Crystal & Space group & Case & experiment & Theory & Result \\
\hline
HfAsP & P4/nmm, no. 129 & - & - & DFT (PBEsol) & lowest q = 0 optical phonon frequency ν_opt (minus sign if imaginary) 61.57 cm^-1 \\
Ta6MoRh & Cmmm, no. 65 & - & - & hybrid DFT (HSE06) & lowest q = 0 optical phonon frequency ν_opt (minus sign if imaginary) 108.9 cm^-1 \\
InAl4Sb3As2 & I-4m2, no. 119 & - & - & DFT (PBEsol) & lowest q = 0 optical phonon frequency ν_opt (minus sign if imaginary) 47.48 cm^-1 \\
Cu2HfS3 & P2_1/m, no. 11 & - & - & PET-OMat-S (machine-learned potential) & lowest q = 0 optical phonon frequency ν_opt (minus sign if imaginary) 35.72 cm^-1 \\
ordered Ge0.25Si0.75 & R3m, no. 160 & - & Ge0.25Si0.75 (alloy, amorphous): thermal conductivity = 0.76 W/(m K) (298 K, cross-plane, sputtered film), thermal conductivity = 0.76 W/(m K) (298 K, sputtered film, out-of-plane) & DFT (r2SCAN) & lowest q = 0 optical phonon frequency ν_opt (minus sign if imaginary) 101.3 cm^-1; Tr(κ_L)/3 at 300 K 79.84 W/(m·K); 300 K lattice thermal conductivity (LTC) transverse to the c axis 86.06 W/(m·K); lattice contribution to the c-axis thermal conductivity at 300 K 67.40 W/(m·K); isotropic average of the lattice thermal conductivity tensor at 300 K in the absence of isotopic disorder 90.91 W/(m·K) \\
CsRbH4N2 & Pm & - & - & DFT (r2SCAN) & lowest q = 0 optical phonon frequency ν_opt (minus sign if imaginary) 36.94 cm^-1; average electronic part of the relative permittivity 2.669; zero-frequency electronic refractive index (directional average) 1.634 \\
Fe3PbGe2 & P-6m2, no. 187 & on the lattice of Fe3Sn2Pb & - & MACE-MPA-0 (machine-learned potential) & lowest q = 0 optical phonon frequency ν_opt (minus sign if imaginary) 84.44 cm^-1 \\
La3Te2S & P-3m1 & - & - & hybrid DFT (HSE06) & lowest q = 0 optical phonon frequency ν_opt (minus sign if imaginary) 76.21 cm^-1 \\